In₂Nb₃ScC₂ (P3m1) was studied in r2SCAN meta-GGA, where its mass density equals 7.36 g/cc, its E_hull (compound itself excluded from the hull) equals 10 meV per atom, its crystal binding energy relative to isolated atoms equals 6.01 eV atom⁻¹ and its D(E_F) equals 0.24 per eV per atom.
Li2BaMg2Si2 (R-3m) was studied in r²SCAN+rVV10, where its total magnetic moment per atom equals 0.00 μB/atom.
GeCl₂ (R3̄) was studied in r²SCAN+rVV10, where its formation energy from the elements equals -0.90 eV atom⁻¹.
Within r2SCAN meta-GGA, Lu₂TeS₂ (Immm) is found to have a static dielectric constant of 13.9.
IrNa₄Ge (P4/nmm) was studied in r2SCAN meta-GGA, where its total magnetic moment per atom equals 0.00 μB/atom.
Within r²SCAN+rVV10, KRbSe (P4/nmm) is found to have a formation energy from the elements of -1.26 eV atom⁻¹.
Within r²SCAN+rVV10, Ti₂Na₂OTe₂ (I4/mmm) is found to have a formation energy from the elements of -1.43 eV atom⁻¹.
Within HSE06 hybrid DFT, TaNbSe2Cl2 (P3m1) is found to have a computed E_g of 1.45 eV.
SnFe₈Zr₃ (P4̄m2) was studied in r2SCAN meta-GGA, where its formation energy from the elements equals -0.19 eV atom⁻¹.
VLiB₄ (P6/mmm) was studied in r2SCAN meta-GGA, where its formation energy from the elements equals -0.50 eV atom⁻¹.
Within r²SCAN+rVV10, CuSnNbS5 (P21/m) is found to have a conduction-band density of states effective mass of 1.27 m_e, an electron effective mass in the lightest direction of 0.26 m_e, an energy separation to the next conduction band at the CBM of 0.10 eV, a hole DOS mass of 2.71 m_e, a lowest hole effective mass in any crystal direction of 0.56 m_e and a highest hole effective mass in any crystal direction of 7.82 m_e.
Within scattering in proportion to the density of states in r²SCAN with spin-orbit coupling, SnS₂ (P6₃/mmc) (temperature: 600, doping: 20) is found to have a Seebeck coefficient α with DOS-proportional scattering at an n-type carrier density of 10²⁰ cm⁻³ and 600 K of -171 μV K⁻¹ and a Seebeck coefficient at 600 K and a hole concentration of 10²⁰ cm⁻³ (scattering rate proportional to the DOS) of 384 μV K⁻¹.